First-principles data

Compound	Space group	System	lab value	Theory	Remark	E_vac − E_VBM [eV]
SiO2	P21	(100) surface plane, 13.1 Å film	SiO2 (amorphous): ionisation energy 9.4 eV	DFT (PBEsol)	-	6.52
3R-MoSSe	R3m	sheet, 1 layer	-	PBE+D3(BJ)	doubtful	5.97
CaZrO3	P3m1	(11-20) surface plane, 7.1 Å film	-	HSE06@PBE	-	5.69
Si	-	(111) surface plane, 6.3 Å film, hydrogen-capped	-	DFT (PBE)	-	4.94